According to r²SCAN, Ni₂Re₃V (#189) has a V/N of 13.2 Å3/atom.

At the r²SCAN level, Al₄YC₄ (#164) shows a ρ of 3.63 g cm⁻³, an energy above the convex hull of competing phases of 117 meV/atom, an atomisation energy per atom of 5.70 eV per atom and a density of states at the Fermi level of 0.42 per eV per atom.

According to r²SCAN, K₂O₇Cl (#31) has a ρ of 2.32 g cm⁻³, an energy above the convex hull of competing phases of 56 meV/atom and an atomisation energy per atom of 2.98 eV per atom.

At the r²SCAN level, Ga₂Rh₂Ba (#139) shows a V/N of 20.8 Å3/atom.

At the HSE level, In₂ZnBr₄ (#4) shows a calculated lowest direct bandgap of 3.42 eV.

At the r²SCAN level, PbYMn2O6 (Pmc21) shows a magnetic moment of 0.70 μ_B/atom.

At the r2SCAN+rVV10 level, lithium borofluoride (#148) shows a shear modulus G of 4.2 GPa and an elastic modulus of 10.6 GPa.

According to r2SCAN+rVV10, CoNi₂KO₆ (#8) has a formation energy from the elements of -1.34 eV per atom.